compound & symmetry & system & functional & E_surf [J/m2] \\
\hline
intermetallic BaAg4Cd & Cmmm & (100) surface & DFT (PBEsol) & 0.77 \\